DFT results

Task: estimate the r²SCAN result for PtAu (Cmmm, No. 65).
Answer: ω<sub>p</sub> 7.51 eV, root mean square (RMS) electron velocity on the Fermi surface 8.19 ×10⁵ m/s, ρ<sub>0</sub> × λ 7.65 ×10⁻¹⁶ Ω m², lowest plasma frequency ω<sub>p</sub> 6.94 eV, largest principal plasma frequency 8.05 eV and resistivity × MFP along the best axis 6.54 ×10⁻¹⁶ Ω m²